DFT results

Formula  Space group  System  Functional  Remark  Result
Mg3Zn3S5Se  Cm, no. 8  (010) face, 17.7-Å-thick slab  MS2  -  E_vac − E_CBM 3.19 eV
Ti3B4  Immm, no. 71  (100) face, 6.0-Å-thick slab  PET-OMat-S (machine-learned potential)  -  specific surface energy 3.39 J/m²
UNi2Si2  Fmmm, no. 69  -  DFT (PBEsol)  -  near-Fermi-level density of states (DOS, window half-width ≈ 0.4 eV) 1.523 states/eV per atom; maximum site-projected spin moment 1.517 μ_B
U2Fe2Sn  P4/mbm, no. 127  (100) face, 7.2-Å-thick slab  DFT (r2SCAN)  doubtful  magnetization M 0.46 Bohr magnetons per atom
Rb2Na2ThO4  C2/m, no. 12  substitutional Ba impurity at the Na site, 1 in every 6 substituted  PET-OMat-S (machine-learned potential)  -  substitution energy E_sub -0.42 eV
Fe5Co6Al  Immm, no. 71  (001) face, 17.9-Å-thick slab  DFT (PBEsol)  -  magnetization M 1.89 Bohr magnetons per atom
Sc5CuSe5S3  Cm, no. 8  -  B1WC  -  calculated Eg 1.94 eV
YPt6Ga  P4/mmm, no. 123  substitutional Sn impurity at the Ga site, 1 in every 4 substituted  PET-OMAD-S (machine-learned potential)  -  substitution energy E_sub 0.16 eV
TaSnS2Se2  P-3m1  neutral Se vacancy, 24-atom cell, from the pure elements  rev-vdW-DF2  -  ΔEf 2.69 eV
Cd2SSe  P-1  neutral Cd vacancy (next to 2 S and 4 Se), 36-atom cell, from the pure elements  r2SCAN+D4+SOC  doubtful: it includes the strain energy of another functional's geometry  ΔEf 2.74 eV
Sr2Pd4Sn3As  P-4m2, no. 115  neutral antisite Sn on the Pd sublattice (site 1 of 3), simulation box of 30 atoms  hybrid DFT (HSE06)  -  near-Fermi-level density of states (DOS, window half-width ≈ 0.4 eV) 0.393 states/eV per atom
BeGeP2  Fdd2, no. 43  -  DFT (LDA)  -  volume per atom 17.0 Å3/atom
Ag7Cu3  Amm2, no. 38  (010) face, 4.0-Å-thick slab  DFT (r2SCAN)  -  near-Fermi-level density of states (DOS, window half-width ≈ 0.2 eV) 0.325 states/eV per atom
VCuAl  -  (001) thin film, thickness ≈ 8 Å, Au substituted for the outermost Cu  hybrid DFT (HSE06)  -  calculated Eg 0.00 eV
Y5AgZn2  Fmmm, no. 69  -  DFT (r2SCAN)  -  near-Fermi-level density of states (DOS, window half-width ≈ 0.4 eV) 1.042 states/eV per atom
Ta2TiO6  P42/mnm  neutral Ta vacancy, 36-atom cell, from the pure elements  DFT (PBEsol)  doubtful  ΔEf 1.27 eV